zinc-blende gallium monoarsenide (space group F-43m, cubic), Si–Si complex (Si(As)–Si(As)), charge -1, spin 1/2, about C2v symmetry | DD-PBE0 on HSE06 geometries (remark: probably depends on the cell's size) | net spin on all the As atoms 0.53 electrons | net spin on all the Ga atoms 0.24 electrons | net spin on all the Si atoms 0.23 electrons
4H-carborundum, Mg–As complex (Mg(Si)–As(Si)), 4H polytype, charge +1, spin 1, on the hexagonal site of Si and the quasi-cubic site of Si, about Cs symmetry | HSE06 hybrid DFT | net spin on all the As atoms 0.00 electrons | net spin on all the C atoms 1.85 electrons | net spin on all the Mg atoms 0.10 electrons | net spin on all the Si atoms 0.05 electrons